Simulation summary

We ran GW (G0W0@r2SCAN) on ZnAl2O4 (space group Cmcm, #63) and found that its theoretical energy band gap is 6.14 eV.
When phenanthrene (C14H10) (under 2 GPa) is calculated with r2SCAN+D3(BJ), the theoretical energy band gap is 2.78 eV.